Calculated properties

first transition state in the aqueous cleavage of the Si-As bond of SiH2(OH)-AsH2 (a cluster model of arsenic-doped silicon) by HF with H3O⁺, 3 further explicit waters, etchant at 1 mol/L, its parts already together, associative path; at this point: Si-F forms and 3 H transfers | B3LYP-D4/C-PCM | Si-As bond distance (bond to the leaving group) 2.382 Å | magnitude of the imaginary frequency ν‡ 233 cm-1 | bond-forming Si–F distance 2.206 Å | angle between the incoming and leaving groups at the reaction center 85 °